[r2SCAN ΔSCF] a-InGaO (In:Ga = 1:2), O atom (neighbours Ga at 1.95 Å (which has 5 O), Ga at 1.99 Å (6 O), In at 2.13 Å (6 O), Ga at 2.34 Å (5 O); 2.4 Å from the defect) at interstitial H (charge -1; as H on metal; nearest metals Ga at 1.7 Å, Ga at 1.9 Å, In at 3.3 Å, Ga at 3.4 Å and Ga at 3.4 Å) (remark: not checked against measurements; a learned potential made the glass; usually not the lowest form at this charge; without the cell's charged background, about 0.2 eV higher per unit of positive charge): ΔBE(O 1s) relative to the O mean in the defect-free film = -0.89 eV
[r2SCAN ΔSCF on r2SCAN+rVV10 geometries] clean monoclinic HfO₂(001) surface, O atom (bonded to C, and to 2 Hf of the surface) of intact adsorbed CO2, areal coverage of 0.95 per square nanometer (remark: not checked against measurements; the surface is metastable, as it has a lower form): O 1s binding energy shift relative to O bonded to C in gas-phase CO₂ = -2.97 eV, initial-state component of the O 1s binding energy shift with respect to O bound to C in gaseous CO₂ = -0.28 eV, O 1s core-level shift minus its initial-state part, relative to O bonded to C in gas-phase CO₂ = -2.69 eV
[HSE06 ΔSCF on r2SCAN geometries] amorphous InGaZnO_x (In/Ga/Zn molar ratio 10/1/1), O atom (neighbours In at 2.05 Å (which has 5 O), In at 2.07 Å (6 O), In at 2.12 Å (5 O)), pristine structure from quench run 5 (remark: not checked against measurements; a learned potential made the glass): ΔBE(O 1s) relative to the O mean in the defect-free film = 0.18 eV
[r2SCAN ΔSCF] orthorhombic Hf₀.₅Zr₀.₅O₂ slab between the (111) surfaces of two TiN electrodes, with a further 5.6 O atoms per square nanometre, O atom (bonded to 2 Ti at 2.02 Å and 2 Zr at 2.08 to 2.80 Å; 2.3 Å from the defect's centre; 1.4 Å outside the electrode's outer plane that the polarization points away from) at interstitial F (2.1 Å into the orthorhombic Hf0.5Zr0.5O2 from the electrode's outer plane that the polarization points away from) in a stack (remark: atoms' shifts narrowly missed their lab check; one small model of the interface; the oxide has a head-to-head domain wall; the shift's zero is unsure by a few tenths of an eV): O 1s BE shift with respect to the mean pristine orthorhombic Hf₀.₅Zr₀.₅O₂ line between 3 and 5.5 Å from the metal = -1.35 eV
[HSE06 ΔSCF on r2SCAN geometries] amorphous InGaZnO_x (In/Ga/Zn molar ratio 5/1/6), O atom (neighbours Zn at 1.87 Å (which has 4 O), In at 2.04 Å (5 O), In at 2.16 Å (6 O); 2.88 Å from the defect) at an O vacancy holding one H (charge -1; as H on metal; the missing O was bonded to 3 In and 1 Ga; nearest metals In at 2.2 Å, In at 2.6 Å, Ga at 2.7 Å, In at 2.8 Å and In at 3.3 Å) (remark: not checked against measurements; a learned potential made the glass; it may ionize in a larger cell; metals trap two of the electrons, and in HSE06 such forms are almost never as stable as charge +1; without the cell's charged background, about 0.2 eV higher per unit of positive charge): ΔBE(O 1s) relative to the O mean in the defect-free film = -1.14 eV
[LAK ΔSCF on r2SCAN geometries] amorphous HfO₂ film with Ti₃AlC(001) top and bottom electrodes, O atom (bonded to 1 Ti at 2.00 Å and 2 Hf at 2.00 to 2.04 Å; 4.1 Å from the defect's centre; 2.0 Å into the amorphous HfO2 from the electrode's outer plane) at a C vacancy (2.0 Å into the electrode from the electrode's outer plane) in a stack (remark: atoms' shifts narrowly missed their lab check; one small model of the interface; the stack's own moments are left out; the shift's zero is unsure by a few tenths of an eV): EB(O 1s) − ⟨EB⟩(O 1s in defect-free amorphous HfO₂, 3–5.5 Å from the metal) = -0.65 eV
[PBEsol ΔSCF on r2SCAN geometries] β-gallia (C2/m), C–Ti defect pair (C_O–Ti_Ga), charge +1, on the O site with 3 Ga at 1.84 to 1.94 Å and the Ga site with 6 O at 1.94 to 2.07 Å, atom: O with 2 Ga at 1.86 to 2.01 Å and 1 Ti at 1.90 Å, 1.9 Å from the defect (remark: such values missed their lab check): O 1s core-level shift relative to the same site in the perfect crystal = 0.50 eV, O 1s XPS chemical shift vs. the mean of all oxygen sites in the defect-free crystal = 0.28 eV
[PBEsol ΔSCF on HSE06 geometries] amorphous InGa₃Zn₂O₈ capped with amorphous Al₂O₃, O atom (bonded to 3 Al at 1.83 to 2.06 Å and 1 Sn at 2.18 Å; bonded to the added Sn; 2.0 Å into the amorphous Al2O3 from the interface) at Sn on Ga's site with added H (charge +2; 0.6 Å into the amorphous InGa3Zn2O8 from the interface) in a stack (remark: atoms' shifts narrowly missed their lab check; one small model of the interface; includes a wider rearrangement of the stack; an unsure alignment): O 1s binding energy shift relative to the average inside the defect-free amorphous Al₂O₃ = 0.86 eV, initial-state part of ΔEB(O 1s) w.r.t. the mean EB of interior sites in amorphous Al₂O₃ with the defect absent = 1.45 eV, ΔBE(O 1s), final-state component, w.r.t. avg. BE inside defect-free a-Al₂O₃ = -0.59 eV
[PBEsol ΔSCF on r2SCAN+rVV10 geometries] adsorbate-free wurtzite-type ZnO(101̄0), O atom (in ClMoO2; bonded to Mo) of reacted MoO2Cl2 (split into ClMoO2 (on O and Zn) and Cl (on Zn)), areal coverage of 0.75 per square nanometer (remark: not checked against measurements; other products may be lower): O 1s binding energy shift relative to O bonded to Mo in gas-phase MoO₂Cl₂ = -2.58 eV
[r2SCAN ΔSCF on HSE06 geometries] Al₂O₃ film on the As-terminated In₀.₅Ga₀.₅As(001) substrate, O atom (bonded to 2 Al at 1.69 to 1.70 Å with an angle of 137°; 3.1 Å from the defect's centre; 1.4 Å into the amorphous Al2O3 from the interface) at an O vacancy (charge 0; 1.0 Å into the amorphous Al2O3 from the interface) in a stack (remark: atoms' shifts narrowly missed their lab check; one small model of the interface; the alloy is an ordered stand-in; includes a wider rearrangement of the stack): O 1s binding energy shift relative to the average inside the defect-free amorphous Al₂O₃ = -2.13 eV
[r2SCAN ΔSCF] a-InZnO (In:Zn = 2:1), O atom (neighbours Zn at 1.92 Å (which has 4 O), In at 2.05 Å (5 O), In at 2.12 Å (5 O); 2.5 Å from the defect) at an O vacancy (charge +2; the missing O was bonded to 3 In and 1 Zn; nearest metals In at 2.3 Å, In at 2.5 Å, In at 2.6 Å, In at 2.8 Å and Zn at 2.9 Å) (remark: not checked against measurements; a learned potential made the glass; includes a lasting rearrangement of the glass; without the cell's charged background, about 0.2 eV higher per unit of positive charge): ΔBE(O 1s) relative to the O mean in the defect-free film = -0.32 eV
[PBEsol ΔSCF on r2SCAN geometries] tetragonal strontium titanium oxide (I4/mcm), Na at the Sr position (Na_Sr), charge -1, atom: O with 2 Ti at 1.92 to 1.95 Å, 1 Na at 2.71 Å and 3 Sr at 2.73 to 2.84 Å, 2.7 Å from the defect (remark: such values missed their lab check): O 1s core-level shift relative to the same site in the perfect crystal = 0.03 eV, O 1s XPS chemical shift vs. the mean of all oxygen sites in the defect-free crystal = 0.03 eV